1. splitting of adsorbed cyclo[CH(SiI3)CHCHCHCH] into adsorbed Cp and adsorbed SiI3 on the Ni/Si-terminated (111) facet of NiSi: RPBE//rev-vdW-DF2 (remark: not checked against measurements) energy of reaction with all species adsorbed separately -0.74 eV
2. MgF2(110), ligand transfer F* + HCl → Cl* + HF, which hands Cl to a top Mg atom (originally bonded to 5 F), 1.58 nm² cell: r2SCAN+rVV10 (remark: not checked against measurements; the ligand ends on another atom) ΔE_r from isolated reactants to desorbed products 0.35 eV